clean Rh(111), surface Rh atom (bonded to 9 Rh, and to Si of the adsorbate; level with the adsorbate-free surface's top heavy atom) beside intact adsorbed SiH(NMe2)3, coverage = 1.01/nm2
functional: RPBE ΔSCF on r²SCAN+rVV10 geometries
remark: its lab check passed, but had no case like this; partly dissociated, with a bond stretched by over 18%; at best metastable, as a reacted form is lower
Rh 3d5/2 XPS peak position on a Fermi-referenced binding-energy scale calibrated with one measured line: 307.04 eV
Rh 3d5/2 binding energy shift relative to the substrate peak: -0.18 eV